Calculated properties

formula & case & theory & remark & energy of the transition state relative to the gas-phase reactant [eV] \\
\hline
reaction Ru(CH2CHCHCH2)(PhEt)* → Ru(CH2CHCHCH2)* + PhEt* on Ru(0001) precovered with 10.1 H per nm² & 1.59 nm² cell, PhEt: ethylbenzene & optB88-vdW//rev-vdW-DF2 & the same calculation in rev-vdW-DF2 missed its lab check on clean surfaces' barriers; the search may have missed a lower arrangement of the layer & -2.61 \\